Q: What does r²SCAN on HSE06 geometries give for Hf on Al's site next to Ti on Al's site in wurtzite AlN (P63mc) (charge 0, spin 1, about C1 symmetry, nucleus: Al with 4 N at 1.87 to 1.90 Å, 5.32 Å from the atom with the most spin) (remark: the isotropic part lacks core polarization)?
A: The isotropic component of the aluminum-27 hyperfine interaction is 10.9 MHz and the b(²⁷Al) = (A∥ − A_iso)/2 is 0.67 MHz.